DFT results

[optB88-vdW//rev-vdW-DF2] decomposition of surface-bound MoO2I2 to surface-bound MoO2I and I on Mo(110) with 10.7 coadsorbed H atoms per nm², supercell area of 1.12 nm² (remark: the same calculation in rev-vdW-DF2 missed its lab check on clean surfaces' barriers; it may split as it lands): Ea from the adsorbed reactant = 0.09 eV
[RPBE//rev-vdW-DF2] breakdown of Hf(HI)(NH)I3 already adsorbed on Hf/N-terminated HfN(100) into Hf(NH)I3* and HI* (remark: freeing the products takes more than this barrier; a reactant or product has no intact minimum): Ea from the adsorbed reactant = 0.02 eV
[RPBE//rev-vdW-DF2] CH2CHCHCH(ads) → CH2CHCCH(ads) + H(ads) on the Rh(100) surface: Ea from the adsorbed reactant = 0.38 eV
[r²SCAN+rVV10//rev-vdW-DF2] reaction Ru(C2H5)Cp(CO)2* → Ru(CH3CH)Cp(CO)2* + H* on Ru(0001) precovered with 5.0 O per nm², supercell area of 1.59 nm² (remark: the same calculation in rev-vdW-DF2 missed its lab check on clean surfaces' barriers): Ea from the adsorbed reactant = 0.50 eV
[rev-vdW-DF2] the reaction Hacac* → acac* + H* on Al/Cu-terminated θ-CuAl2(101), Hacac: acetylacetone (enol), acac: acetylacetonate (remark: this method missed its lab check): Ea from the adsorbed reactant = 0.36 eV, energy of the activated complex relative to the reactant in the gas phase = -0.86 eV
[rev-vdW-DF2] the reaction Ir(acac)3* → Ir(CH3C(O)CC(CH3)O)(acac)2* + H* on Ir(111) precovered with 11.2 Al per nm², 1.61 nm² cell, acac: acetylacetonate (remark: this method missed its lab check on clean surfaces' barriers; the surface itself rearranges; the layer rearranges into a higher form than its reference, and a lower one may exist; the search may have missed a lower arrangement of the layer): Ea from the adsorbed reactant = 1.32 eV
[RPBE//rev-vdW-DF2] reaction CH3C(CH2)C(CH3)CH3* → dmbd* + H* on Al/Ru-terminated RuAl(110), dmbd: 2,3-dimethylbutadiene: Ea from the adsorbed reactant = 0.16 eV
[optB88-vdW//rev-vdW-DF2] cyclo[CH(SiI3)CHCHCHCH]* → cyclo[CH(SiI2)CHCHCHCH]* + I* on the Ni/Si-terminated NiSi(010) surface (axes b < a < c) (remark: the same calculation in rev-vdW-DF2 missed its lab check): Ea from the adsorbed reactant = 0.38 eV, energy of the activated complex relative to the reactant in the gas phase = -2.13 eV
[r²SCAN+rVV10//rev-vdW-DF2] cleavage of MoBr4* into MoBr3* + Br* on a tetragonal MoSi2(112) slab terminated by Si and pre-covered by 4.0 N(CH3)2 per nm², supercell area of 1.24 nm² (remark: the same calculation in rev-vdW-DF2 missed its lab check on clean surfaces' barriers; an adsorbed state may be short-lived; the surface itself rearranges; the layer rearranges into a higher form than its reference, and a lower one may exist; the path may rise further; only an estimate, as no saddle converged): Ea from the adsorbed reactant = 0.94 eV
[rev-vdW-DF2] the reaction SiCl3* → SiCl2* + Cl* on Si-terminated HfSi(210) (axes b < c < a) (remark: this method missed its lab check): Ea from the adsorbed reactant = 0.08 eV
[RPBE//rev-vdW-DF2] the reaction CH3NH2* → CH3NH* + H* on Pt(111): Ea from the adsorbed reactant = 1.35 eV, energy of the activated complex relative to the reactant in the gas phase = 0.70 eV
[RPBE//rev-vdW-DF2] reaction Cu(CF3C(O)CC(CF3)O)(vtms)* → Cu(vtms)* + CF3C(O)CC(CF3)O* on Al/Cu-terminated η2-CuAl(001) (axes b < c < a), vtms: vinyltrimethylsilane, SiC5H12: Ea from the adsorbed reactant = 0.16 eV
[RPBE//rev-vdW-DF2] CH3CH(CH2)CH3* → CH3C(CH2)CH3* + H* on the Al-terminated NiAl(100) surface (remark: the barrier may be too low, as DFT didn't follow the whole path): Ea from the adsorbed reactant = 0.82 eV
[r²SCAN+rVV10//rev-vdW-DF2] reaction CoCp(CO)2* → CoCp(CO)* + CO* on Co/Si-terminated CoSi(100) precovered with 5.1 CH3 per nm², supercell area of 1.56 nm² (remark: the same calculation in rev-vdW-DF2 missed its lab check on clean surfaces' barriers; the slab's lower magnetic state isn't used): Ea from the adsorbed reactant = 1.03 eV, energy of the activated complex relative to the reactant in the gas phase = -0.85 eV, transition-state energy relative to that on the clean surface, both referenced to the gas phase = 1.33 eV
[RPBE//rev-vdW-DF2] the reaction Si2H6* → 2 SiH3* on Si-terminated Mo3Si(110) precovered with 3.0 CO per nm², 1.35 nm² cell (remark: an adsorbate has partly split): Ea from the adsorbed reactant = 0.10 eV
[r²SCAN+rVV10//rev-vdW-DF2] splitting of surface-bound CH3CH2CHC into surface-bound CH3CHCHC and one hydrogen adatom on the silicon/titanium-terminated (131) face of C54 TiSi2 (a-axis shortest, c-axis longest) (remark: the same calculation in rev-vdW-DF2 missed its lab check): Ea from the adsorbed reactant = 0.43 eV